{"formula": "V2MoCr", "sg": "Fm-3m", "case": "uniaxial strain ε = -0.75% along [110]", "xc": "hybrid DFT (HSE06)", "calculated band gap [eV]": 0.00}
{"formula": "ZrMoSe3Te", "sg": "P3m1", "xc": "DFT-LDA", "calculated band gap [eV]": 0.00}